DFT results

RbPuBrCl₃ in #12 by r2SCAN+U → Pu–Cl nearest-neighbor distance 2.69 Å, Pu–Br nearest-neighbor distance 2.96 Å, Rb–Cl nearest-neighbor distance 3.23 Å
Ir₂Si₃ in #194 by DFT-r2SCAN → Ir–Si nearest-neighbor distance 2.39 Å
Ba2CuF6 in C2/m by DFT-r2SCAN → Cu–F nearest-neighbor distance 1.88 Å, Ba–F nearest-neighbor distance 2.74 Å
Ti₅TaFe₆ in #65 by DFT-r2SCAN → Ti–Fe nearest-neighbor distance 2.56 Å, Ta–Fe nearest-neighbor distance 2.58 Å
PdSnS₄ in #10 by r2SCAN+rVV10 → Pd–S nearest-neighbor distance 2.41 Å, Sn–S nearest-neighbor distance 2.54 Å
LiCu₂Sn in #194 by DFT-r2SCAN → shortest Cu–Cu bond length 2.43 Å, Li–Cu nearest-neighbor distance 2.56 Å, Cu–Sn nearest-neighbor distance 2.57 Å
FrCmTe₂ in #166 by r2SCAN+rVV10 → nearest-neighbour distance d(Cm–Te) 3.16 Å, Fr–Te nearest-neighbor distance 3.86 Å
SrHgF₅ in #15 by DFT-r2SCAN → Hg–F nearest-neighbor distance 2.03 Å, Sr–F nearest-neighbor distance 2.40 Å
Ti₃PtAl₂N in #227 by DFT-r2SCAN → Ti–N nearest-neighbor distance 2.14 Å, Pt–Al nearest-neighbor distance 2.50 Å
Y3Mg3PdAu2 in P-62m by DFT-r2SCAN → Mg–Pd nearest-neighbor distance 2.73 Å, Mg–Au nearest-neighbor distance 2.93 Å, Y–Au nearest-neighbor distance 3.06 Å
Fe₅Co₆Rh in #65 by DFT-r2SCAN → Fe–Co nearest-neighbor distance 2.44 Å, Co–Rh nearest-neighbor distance 2.51 Å
PaHTeS in #160 by r2SCAN+rVV10 → Pa–H nearest-neighbor distance 2.26 Å, Pa–S nearest-neighbor distance 2.73 Å, H–Te nearest-neighbor distance 2.99 Å